According to r2SCAN, Zr2Ru5AlSi2 (P4/mbm) has a mean atomic volume of 15.0 A^3/atom.
According to r2SCAN, UPtIn (P-62m) has a Fermi-level DOS including spin-orbit effects of 0.82 per eV per atom.
According to r2SCAN, Y2CoP (P21/m) has a largest local spin moment inside an integration sphere of 1.41 Bohr magnetons.
According to r2SCAN+U, Be₂MnF₆ (C2/c, #15) has a Curie-Weiss temperature θCW of 4.1 K.
At the r2SCAN level, Mo₂IrPt (Pmm2, #25) shows a ρλ along the worst axis of 14.0 ×10⁻¹⁶ Ω m².
According to HSE06, NaYIn₄S₈ (R3m, #160) has a theoretical min. direct gap of 1.46 eV and a bandgap calculated with spin–orbit coupling (SOC) of 1.44 eV.
At the r2SCAN level, RhPt₃B (Immm, #71) shows an average Bader charge of Rh of 0.08 e, an average Bader charge of Pt of -0.19 e and an average Bader charge of B of 0.50 e.
According to r2SCAN, KBiCu₂S₃ (P-1, #2) has an energy separation between the two highest valence bands of 0.11 eV.